A surface Hf atom (bonded to 3 O and 3 F; 2.7 Å below the adsorbate-free surface's top heavy atom) beside intact adsorbed H2O2 on amorphous HfO2 with 6.7 F per nm² (coverage 0.84 per nm²) was studied in HSE06 ΔSCF on r2SCAN+rVV10 geometries (remark: its lab check passed, but had no case like this; one small patch, and a learned potential made the glass; the surface is metastable, as it has a lower form; its calibration, in a metal, may not carry over; a bond of the surface opens; less sure for a transition metal in a compound), where its core-level Hf 4f7/2 binding energy (from the vacuum level of the adsorbate-free surface, calibrated to one measured line) equals 22.80 eV.

Within r2SCAN, heavily doped Ge (Fd-3m) with Zn substituting for 1.56% of the host atoms (6.8×10²⁰ cm⁻³) (periodic dopants in the neutral charge state, undoped r2SCAN lattice vectors, spin-orbit effects omitted, bottom of the conduction band taken at L) (remark: the same calculation in HSE06 missed its lab check) is found to have a rise of the absorption edge (undoped host with as many holes in jellium) of 0.915 eV, an optical effective mass (undoped host with as many holes in jellium) of 0.319 m_e and a unscreened plasma energy (undoped host with as many holes in jellium) of 2.43 eV.

Within HSE06-D3(BJ)//r2SCAN+rVV10, the etch step SOCl2(g) → Cl (on 2 Zn) + SOCl (on 1 O and 1 Zn), with the surface's Zn-O formed, and Zn-O parted (SOCl2 breaking its S-Cl bond) on clean wurtzite ZnO(10-10) surface (lateral cell size: 1.34 nm²) (remark: not checked against measurements; a lower product lies off this path) is found to have a reaction energy (from the separated reactants to the product) of -3.19 eV.

The band of the bend of OH bonded to Si (mixed with the Si-O stretch of OH bonded to Si; motion of the slab's own bonds; the lower in wavenumber of 2 such; 4 modes per cell) at the reacting site before the step O-MoOCl3* + NH3 → O-MoOCl2(NH2)* + HCl (earlier: MoOCl4 binds at O-H and loses Cl as HCl) on hydroxylated (101) face of α-cristobalite SiO2 with 4.9 OH nm⁻² present as single silanols (slab model with a cell area of 1.6 nm²) was studied in r2SCAN+rVV10 (remark: not checked against measurements), where its infrared intensity (per cell, field normal to the surface) equals 200 km/mol.

A Cl atom (in Cl2Si; bonded to Si; one of 2 alike) of the adsorbed product of the step SiCl3* → SiCl2* + Cl* (earlier: Si2Cl6 dissociates at its bond to SiCl3; SiCl3 = trichlorosilyl) on bare Si(100), with buckled dimers (p(2×2)) (coverage 0.85 per nm²) was studied in PBEsol ΔSCF on r2SCAN+rVV10 geometries (remark: its lab check passed, but had no case like this; the product may have lower forms), where its core-level Cl 2p3/2 binding energy (from the vacuum level of the adsorbate-free surface, calibrated to one measured line) equals 204.14 eV.

the aqueous cleavage of the In-O bond of [In(OH)3-OSi(OH)3]⁻ (a cluster model of a silicate of In) by HF with H3O⁺ (3 further explicit waters, etchant at 1 mol/L, its parts already together, a path on which the metal first binds the new group) was studied in PBE0-D3(BJ)/SMD//B3LYP-D4 (remark: this method missed its lab check; the metal has fewer neighbors than in many solids, so may react far more easily than its film; the metal may hold too few waters; ωB97M-V's barriers on metals are below measured ones; forms with a further bridge, which can be much lower, were left out), where its Gibbs energy barrier at 25 °C (largest rise from the reactants or any minimum reached first) equals 34.0 kJ/mol and its log10 of the Eyring rate per bond in s⁻¹ (25 °C, 1 mol/L of preassociated etchant) equals 6.8.

Within harmonic transition-state theory on optB88-vdW//rev-vdW-DF2, the step N2H4* → NH2NH* + H* on hfac-precovered Rh(111) (1.3 hfac/nm²) (1.57 nm² cell, hfac: hexafluoroacetylacetonate) (remark: the same calculation in rev-vdW-DF2 missed its lab check on clean surfaces' barriers) is found to have a log10 of the forward rate constant in s⁻¹ (200 °C) of 3.6, a log10 of the forward rate constant in s⁻¹ (300 °C) of 5.3, a log10 of the forward rate constant in s⁻¹ (400 °C) of 6.5 and a log10 of the backward rate constant in s⁻¹ (300 °C, per site at unit coverages) of 3.6.

An O atom (in HO2; bonded to H and O, and to In of the surface) of the adsorbed product of the step OH* + H2O2 → OOH* + H2O on hydroxylated (111) surface of bixbyite-type In2O3 with a bridging OH coverage of 3.4 nm⁻² (surface coverage 0.56 nm⁻²) was studied in r2SCAN ΔSCF on r2SCAN+rVV10 geometries (remark: the product may have lower forms; less sure, as electrons probably drifted into a level that the hole pulls down), where its core-level O 1s binding energy (from the vacuum level of the adsorbate-free surface, calibrated to one measured line) equals 538.22 eV, its core-level O 1s binding-energy shift (relative to the substrate's own line) equals 4.35 eV and its final-state (screening) part of the O 1s shift (relative to the substrate's own line) equals 1.24 eV.